First-principles data

Q: What does PBEsol+D3(BJ) give for ZnSrBaP2 (Cmc21)?
A: The calculated smallest direct gap is 0.666 eV.

Q: What does GGA-PBEsol give for Ag12NbZrSb2 (I4/mmm)?
A: The volume is 18.2 Å³/atom.

Task: estimate the MACE-MPA-0 (machine-learned potential) result for KHBr2 (I4/mcm).
Answer: lowest optical phonon at the zone centre (negative if imaginary) 31.77 cm⁻¹

Q: What does r²SCAN give for NiRu2OsLa2 (C2/m)?
A: The density of states within about 0.2 eV of the Fermi level is 0.621 states/eV per atom.

Task: estimate the r²SCAN result for a two-dimensional crystal of SnCdSeTe (under an in-plane biaxial strain of -1%).
Answer: energy relative to the unstrained cell 1.692 meV/atom and mean in-plane stress, positive in tension -0.484 N/m

Task: estimate the rev-vdW-DF2 result for AsTe2 (C2/m) (uniaxially strained by -2% along [100]).
Answer: energy relative to the unstrained cell 1.932 meV/atom and uniaxial stress, positive in tension -0.982 GPa

Task: estimate the LC-ωPBE result for Ge6SSeTe4 (P-3m1).
Answer: calculated band gap 3.84 eV

Task: estimate the GGA-PBEsol result for SrB2S4 (R-3).
Answer: formation energy -0.95 eV/atom

Task: estimate the GGA-PBEsol result for NiMnSi4 (P4/mmm).
Answer: density 4.916 g/cm³, mean distance to the nearest neighbour 2.357 Å, lattice constant a 2.737 Å, lattice constant c 10.19 Å and mean distance from the Ni site to its 8 nearest neighbours 2.394 Å

Q: What does vdW-DF-cx give for InY3Mg2 (P-3m1)?
A: The formation energy is -0.28 eV/atom.

Q: What does HISS give for Fe5Ni4Si3 (Imm2)?
A: The density of states within about 0.4 eV of the Fermi level is 0.203 states/eV per atom, the spin polarisation near the Fermi level is 6.43 % and the largest spin moment on one atom is 3.329 μB.

Task: estimate the MACE-MPA-0 (machine-learned potential) result for Sn3Cu5Ni4 (P3m1).
Answer: lowest optical phonon at the zone centre (negative if imaginary) 35.27 cm⁻¹